{"compound": "SiO2(101) (α-cristobalite, single SiOH: 4.9 nm⁻²)", "system": "C atom (in C3H10HfNO2; bonded to 3 H and N) of the adsorbed product of the step O-Hf(NEtMe)2(OH)* + H2O → O-Hf(NEtMe)(OH)2* + HNEtMe (earlier: Hf(NEtMe)4 binds at O-H and loses NEtMe as HNEtMe, then H2O replaces the grafted group's NEtMe with OH, releasing HNEtMe), adsorbed at a surface density of 0.61 × 10¹⁴ per cm²", "method": "r2SCAN ΔSCF on r2SCAN+rVV10 geometries", "remark": "not checked against measurements; the product may have lower forms", "XPS chemical shift of C 1s referenced to C bonded to 3 H and one N in TEMAHf vapor [eV]": 0.52, "carbon 1s chemical shift (initial-state part only) vs. C bonded to 3 H and N in gas-phase tetrakis(ethylmethylamino)hafnium [eV]": 0.83, "screening contribution to the C 1s binding energy shift with respect to C bound to 3 H and N in gaseous TEMAH [eV]": -0.31}